First-principles data

Compound	System	Theory	Remark	Result
low-density amorphous InGaZnO4 (5.53 g/cm³)	O atom (bonded to 1 In, 1 Ga and 2 Zn; 3.02 Å from the defect) at interstitial H (charge -1; as H on metal; nearest metals Zn at 1.8 Å, In at 1.9 Å, Zn at 2.5 Å, Ga at 2.8 Å and In at 3.1 Å)	r²SCAN	such values missed their lab check; a learned potential made the glass; usually not the lowest form at this charge	¹⁷O quadrupolar coupling constant C_Q -2.25 MHz; EFG asymmetry parameter η 0.88
a-SiO2 with a surface OH coverage of 4.1 per nm²	reaction O-[C5H13O2Si]* + HfI4 → O-HfI3* + [C5H13O2Si]I at a full inhibitor layer of trimethoxy(propyl)silane (bound by Si(nPr)(OMe)3 + H* → SiC5H13O2* + CH4O; 2.8 per nm²), 1.45 nm² surface unit cell, gas-phase pressure of 10 Pa	transition-state theory on HSE06-D3(BJ)//r²SCAN+rVV10	not checked against measurements; a higher saddle may lie on the way; an unconfirmed saddle; one patch of a glass that a learned potential made; the slab has a lower form; with estimated vibrations	log10 of the forward rate constant from the adsorbed state (s⁻¹) at 250 °C -13.5